Formula  Case  Functional  Remark  Result
Cu (111), bare  tricarbonyl(trimethylenemethane)ruthenium adsorbed on a full inhibitor layer of butanoic acid (bound by nPrCOOH → C4H7O2* + ½ H2; 6.1 per nm²), less one molecule per cell,, 1.48 nm² cell  transition-state theory on optB88-vdW//r²SCAN+rVV10  not checked against measurements; with estimated vibrations  log10 of the molecular desorption rate constant in s⁻¹ at 150 °C 12.4
TiN(111), with a full layer of F in the places of the next N  reaction F* + MoOCl4 → Cl* + MoOFCl3, 0.93 nm² cell  RPBE//r²SCAN+rVV10  r2SCAN+rVV10 missed its lab check on barriers; a lower path may exist; a structure isn't fully relaxed; includes a rearrangement of the surface; its electronic state is in doubt; other bonds change too; the path was followed in a higher electronic state; the saddle may be that of another motion  barrier height measured from the adsorbed state 0.57 eV
amorphous HfO2 with 6.7 OH per nm²  reaction Hf(NMe2)4 → HfC8H24N4(H)* (in which the surface's O-H bond parts, with what it took from the surface in brackets; Hf(NMe2)4 = tetrakis(dimethylamido)hafnium) at a full inhibitor layer of 1-hexyne (bound by BuCCH + OH* → C6H9* + H2O; 5.0 per nm²), less one molecule per cell,, 1.19 nm² cell  rev-vdW-DF2//r²SCAN+rVV10  not checked against measurements; from a constrained structure, not a true saddle; one patch of a glass that a learned potential made; the top may be a constrained point on the way into the layer  energy of the transition state with respect to the separated reactants -0.23 eV
amorphous SiO₂ surface with an OH density of 4.1 nm⁻²  reaction O-H* + Mo(MeCp)(CO)2(NO) → O-Mo(CO)2(NO)* + MeCpH (Mo(MeCp)(CO)2(NO) = dicarbonyl(methylcyclopentadienyl)(nitrosyl)molybdenum) at a full inhibitor layer of (dimethylamino)trimethylsilane (bound by SiMe3(NMe2) + H* → SiC3H9* + C2H7N; 2.8 per nm²), less one molecule per cell,, 1.45 nm² cell, gas at 10 Pa  transition-state theory on optB88-vdW//r²SCAN+rVV10  not checked against measurements; from a constrained structure, not a true saddle; includes a rearrangement of the surface; one patch of a glass that a learned potential made; the slab has a lower form; with estimated vibrations  log10(r_net / s⁻¹) per site at 150 °C, competing reactions neglected -5.3; log10(r_net / s⁻¹) per site at 250 °C, competing reactions neglected -4.1; log10(r_net / s⁻¹) per site at 350 °C, competing reactions neglected -3.6
Ru (0001), bare  reaction [C4H9S]* + HfCp2Me2 → Me* + [C4H9S]Hf(C5H5)2Me (HfCp2Me2 = bis(cyclopentadienyl)dimethylhafnium) at a full inhibitor layer of butanethiol (bound by BuSH → C4H9S* + ½ H2; 5.7 per nm²), less one molecule per cell,, 1.57 nm² cell, gas at 10 Pa  transition-state theory on optB88-vdW//r²SCAN+rVV10  not checked against measurements; a higher saddle may lie on the way; from a constrained structure, not a true saddle; the separated products may be too high; with estimated vibrations  log10(r_net / s⁻¹) per site at 150 °C, competing reactions neglected -29.6; log10(r_net / s⁻¹) per site at 250 °C, competing reactions neglected -24.5; log10(r_net / s⁻¹) per site at 350 °C, competing reactions neglected -21.0
W(110) + (2×1)-O(3-fold hollow) at θ = 1/2  reaction Ru(tmm)(CO)3 → C7H5O3Ru* + H* (by C-H scission, on the surface's metal atoms; Ru(tmm)(CO)3 = tricarbonyl(trimethylenemethane)ruthenium), 1.13 nm² cell  rev-vdW-DF2//r²SCAN+rVV10  not checked against measurements  ΔE_rxn (separated reactants → adsorbed products) -0.86 eV